Mg₃MoN₄ (Pmn2₁), Mg-site Ag (AgMg) (site 1 of 2), 1/12 substitution / DFT-PBEsol / cell spin magnetic moment 0.999 Bohr magnetons / largest on-site spin moment 0.229 Bohr magnetons